Simulation summary

With r2SCAN+U, we obtain for KMo2TeF5 (P4/mmm) a mass density of 4.33 g/cc, a decomposition energy (negative if stable) of 197 meV/atom and a DOS at the Fermi level of 0.14 per eV per atom.